Simulation summary

We ran DFT-r2SCAN on PtCuAl (C2/m) and found that its Vzz at the Pt nucleus is 5.40 ×10²¹ V/m² and its Pt-site field-gradient asymmetry parameter is 0.09.
We ran r2SCAN + spin-orbit coupling on holes in Sb4Se3 (R-3m) (remark: The undoped crystal's own electrons and holes change the coefficient by 10 μV/K or more up to 10²⁰ per cm³ at 300 K, up to 10²⁰ at 600 K and up to 10²⁰ at 900 K, and the second set's often at heavier doping and lower temperature too. Those values, of which some even have their sign reversed, hang on the overlap, and on giving electrons and holes the same relaxation time. r2SCAN can close a real gap. HSE06 gives these bands no gap) and found that its Seebeck coefficient (1e+21 cm⁻³ doping, 300 K) is -1 uV/K.
When orthorhombic PtFe2Ba4O10 (Cmce) is calculated with r2SCAN + spin-orbit coupling, the orbital moment per Fe atom (M ∥ a) is 0.003 μ_B and the mL(Fe) with spins along the c direction is 0.007 μ_B.
When tetragonal AuBa4O (I41/a) is calculated with DFT-r2SCAN, the resistivity × MFP, worst axis is 167 ×10⁻¹⁶ Ω m².
We ran DFT-r2SCAN on the 197Au Mössbauer spectrum of Sr2PdAuN (P4/mmm) and found that its ΔEQ(Au) is -0.85 mm/s, its Vzz at the Au nucleus is -8.05 ×10²¹ V/m² and its Au-site field-gradient asymmetry parameter is 0.00.
When monoclinic IrPaNa2O6 (C2/m) is calculated with DFT-r2SCAN, the magnitude of e²qQ/h at the Ir site is 257 MHz and the highest-frequency Ir NQR line is 147 MHz.
When p-type transport in monoclinic Bi2Te4O11 is calculated with r2SCAN + spin-orbit coupling (remark: The holes are so heavy that they may hop rather than move in bands, which the calculation assumes), the Seebeck coefficient (1e+18 cm⁻³ doping, 600 K) is 742 uV/K, the Seebeck coefficient (1e+19 cm⁻³ doping, 600 K) is 544 uV/K, the Seebeck coefficient (1e+20 cm⁻³ doping, 600 K) is 346 uV/K and the Seebeck coefficient (1e+21 cm⁻³ doping, 600 K) is 151 uV/K.
We ran r2SCAN with HSE06 band edges on a chromium substitutional on zirconium (Cr_{Zr}) in trigonal ZrCs2F6 (P-3m1) (optimal growth conditions for forming the defect) and found that its formation energy at the VBM for charge state 0 is 0.08 eV.
When a nickel substitutional on magnesium (Ni_{Mg}) in monoclinic Pt3Mg2O8 (C2/m) (μi fixed by the host's decomposition phases) is calculated with r2SCAN with HSE06 band edges (remark: further charges may be stable), the ΔHf (EF = E_VBM + Eg/2) is 0.32 eV.
We ran r2SCAN + spin-orbit coupling on Ni4Pt3 (R3) and found that its mL(Pt) with spins along the c direction is 0.096 μ_B.
We ran r2SCAN + spin-orbit coupling on Sc2Rh5AlB2 (P4/mbm) (remark: The undoped crystal's own electrons and holes change the coefficient by 10 μV/K or more up to 10²¹ per cm³ at 300 K, up to 10²¹ at 600 K and up to 10²¹ at 900 K, and the second set's often at heavier doping and lower temperature too. Those values hang on the overlap, and on giving electrons and holes the same relaxation time. r2SCAN can close a real gap) and found that its intrinsic Seebeck coefficient at 900 K is 32 uV/K.
We ran HSE06 + spin-orbit coupling on holes in Cu2GeO3 (Cc) and found that its peak τ-scaled power factor σS²/τ at 300 K is 10 ×10¹⁰ W/(m K² s), its peak τ-scaled power factor σS²/τ at 600 K is 17 ×10¹⁰ W/(m K² s) and its peak τ-scaled power factor σS²/τ at 900 K is 19 ×10¹⁰ W/(m K² s).
We ran r2SCAN + spin-orbit coupling on rhombohedral CoFe8Zr3 (R3m) and found that its magnetocrystalline anisotropy constant is -0.56 MJ/m³ and its magnetocrystalline anisotropy energy is -0.066 meV per magnetic atom.
When orthorhombic AuCu2Pt2 (Cmmm) is calculated with DFT-r2SCAN, the Vzz at the Au nucleus is 8.48 ×10²¹ V/m², the Au-site field-gradient asymmetry parameter is 0.34, the magnitude of e²qQ/h at the Au site is 112 MHz and the highest-frequency Au NQR line is 57.1 MHz.
We ran r2SCAN+rVV10 on Pt(SO4)2 (C2/m) (at 300 K) and found that its a-axis lattice thermal conductivity is 2.1 W/(m K), its phonon thermal conductivity along b is 0.68 W/(m K) and its c-axis phonon thermal conductivity kph is 16 W/(m K).
We ran DFT-HSE06 on a (101) slab of orthorhombic Fe3Tl2S4 (Ibam) (top layer S, then S, from the bulk band edges) and found that its surface electron affinity χ is 3.41 eV.
We ran r2SCAN+rVV10 on F-43m CuBr (110) on I-42d CuInS2 (110) and found that its interface dipole is -0.49 eV.
When CrNiPd4 (C2/m) is calculated with DFT-r2SCAN, the average Bader volume of Cr is 10.4 Å³, the average Bader volume of Ni is 11.5 Å³ and the average Bader volume of Pd is 15.8 Å³.
We ran DFT-r2SCAN on monoclinic ZnCd5O6 (C2/m) and found that its root mean square displacement (RMSD) of Cd along the crystallographic a axis at 298 K is 0.077 angstrom, its rms displacement u_rms of Cd along [010] at T = 298 K is 0.076 angstrom, its Cd c-axis RMS displacement at 298 K is 0.077 angstrom, its root mean square displacement (RMSD) of Zn along the crystallographic a axis at 298 K is 0.085 angstrom, its rms displacement u_rms of Zn along [010] at T = 298 K is 0.095 angstrom and its Zn c-axis RMS displacement at 298 K is 0.085 angstrom.
We ran DFT-r2SCAN on the Mössbauer signal from 197Au nuclei in rhombohedral AuRh2Y4 (R-3m) and found that its ΔEQ(Au) is -0.06 mm/s, its Vzz at the Au nucleus is -0.56 ×10²¹ V/m² and its Au-site field-gradient asymmetry parameter is 0.00.
When triclinic Cu5Bi2B4O14 (P-1) (T = 300 K) is calculated with DFT-r2SCAN, the percentage contribution of four-phonon processes to the scattering of heat-carrying phonons is 11 and the percentage contribution of tunneling to thermal conductivity is 15.
When hexagonal IrY6Si2 (P-62m) is calculated with DFT-r2SCAN, the Vzz at the Ir nucleus is 13.7 ×10²¹ V/m², the Ir-site field-gradient asymmetry parameter is 0.00, the magnitude of e²qQ/h at the Ir site is 270 MHz and the highest-frequency Ir NQR line is 135 MHz.
When triclinic C11H5AuCl2F5N (P-1) is calculated with r2SCAN+rVV10, the Vzz at the Au nucleus is -18.1 ×10²¹ V/m² and the Au-site field-gradient asymmetry parameter is 0.88.
We ran r2SCAN + spin-orbit coupling on trigonal SbTe (P-3m1) (remark: The undoped crystal's own electrons and holes change the coefficient by 10 μV/K or more up to 10¹⁹ per cm³ at 300 K, up to 10²⁰ at 600 K and up to 10²⁰ at 900 K, and the second set's often at heavier doping and lower temperature too. Those values hang on the overlap, and on giving electrons and holes the same relaxation time. r2SCAN can close a real gap. HSE06 gives these bands no gap) and found that its intrinsic S at T = 300 K (DOS scattering model) is 0 uV/K, its intrinsic S at T = 600 K (DOS scattering model) is -8 uV/K and its intrinsic S at T = 900 K (DOS scattering model) is 0 uV/K.
We ran DFT-r2SCAN on tetragonal Ga3InAg4Ba2 (P-4m2) and found that its Pugh's ratio B/G is 4.84.
When a manganese substitutional on copper (Mn_{Cu}) in orthorhombic TiCuNaS3 (Pnma) (optimal growth conditions for forming the defect) is calculated with r2SCAN with HSE06 band edges (remark: further charges may be stable), the ΔHf (EF = E_VBM + Eg/2) is 0.45 eV.
When the Mössbauer signal from 197Au nuclei in rhombohedral Al6AuPdBa2 (R-3m) is calculated with DFT-r2SCAN, the ΔEQ(Au) is -0.21 mm/s, the Vzz at the Au nucleus is -1.94 ×10²¹ V/m² and the Au-site field-gradient asymmetry parameter is 0.00.
When orthorhombic AuMgKTe2 (Cmme) is calculated with r2SCAN+rVV10, the Vzz at the Au nucleus is -44.6 ×10²¹ V/m², the Au-site field-gradient asymmetry parameter is 0.43, the magnitude of e²qQ/h at the Au site is 590 MHz and the highest-frequency Au NQR line is 304 MHz.
We ran r2SCAN + spin-orbit coupling on hexagonal Ga3Ni2MnTi3 (P-62m) and found that its orbital moment per Ni atom (M ∥ a) is 0.006 μ_B.
When hexagonal MnTiAs (P-62m) is calculated with r2SCAN + spin-orbit coupling, the magnetocrystalline anisotropy constant is 0.14 MJ/m³ and the magnetocrystalline anisotropy energy is 0.039 meV per magnetic atom.
When hexagonal MnZr3Sc3As2 (P-62m) is calculated with r2SCAN + spin-orbit coupling, the mL(Sc) with spins along the c direction is -0.004 μ_B, the mL(Zr) with spins along the c direction is -0.003 μ_B, the mL(Mn) with spins along the c direction is -0.006 μ_B, the orbital magnetic moment of scandium with spins along [210] is -0.002 μ_B, the orbital magnetic moment of zirconium with spins along [210] is -0.005 μ_B and the orbital magnetic moment of manganese with spins along [210] is -0.005 μ_B.
We ran GW (G₀W₀@HSE06) on orthorhombic TaAgS3 (Cmcm) and found that its calculated band gap Eg is 0.55 eV.